Calculated properties

Compound & Symmetry & System & Theory & Remark & Result \\
\hline
zinc-blende GaAs & F-43m & Ga on As's site next to N on As's site, charge -2 & r2SCAN & such values missed their lab check, which had only other elements; one k-point can split like atoms by about 0.3 eV & initial-state Ga 2p core-level shift ΔEB with respect to the perfect crystal for the atom at 1.1 Å from the defect centre -0.71 eV; initial-state Ga 2p core-level shift ΔEB with respect to the perfect crystal for the atom at 2.0 Å from the defect centre -2.41 eV; initial-state Ga 2p core-level shift (CLS) in binding energy vs. pristine bulk, mean over 2 atoms 2.8 Å from the defect centre 0.03 eV; initial-state Ga 2p core-level shift (CLS) in binding energy vs. pristine bulk, mean over 2 atoms 3.2 Å from the defect centre -1.25 eV; initial-state Ga 2p core-level shift ΔEB with respect to the perfect crystal for the atom at 3.8 Å from the defect centre 0.00 eV; initial-state Ga 2p core-level shift ΔEB with respect to the perfect crystal for the atom at 4.2 Å from the defect centre -1.10 eV \\
zinc-blende GaP & F-43m & vacancy of P, charge -3 & r2SCAN & such values missed their lab check, which had only other elements; metastable, as the same atoms form a lower defect; one k-point can split like atoms by about 0.3 eV & Ga 2p BE shift vs. the defect-free crystal in the initial-state approximation (single atom 1.8 Å from the defect centre, 3rd highest in value of 3 environments at this distance) -1.03 eV; initial-state Ga 2p core-level binding-energy shift relative to the perfect crystal, averaged over 2 atoms 1.8 Å from the defect center (2nd highest value among 3 site types at that distance) -0.95 eV; initial-state Ga 2p core-level binding-energy shift relative to the perfect crystal (single atom 1.8 Å from the defect center, highest value among 3 inequivalent sites at that distance) -0.84 eV; initial-state P 2p core-level binding energy shift relative to the pristine crystal, averaged over 6 atoms at 3.7 Å from the defect center (lower value of 2 inequivalent site types at that distance) -0.93 eV; mean P 2p BE shift vs. defect-free bulk in the initial-state approximation (2 atoms 3.7 Å from the defect centre, higher-valued of 2 groups at this distance) -0.89 eV; initial-state P 2p core-level shift (CLS) in binding energy vs. pristine bulk, mean over 4 atoms 3.9 Å from the defect centre -1.05 eV \\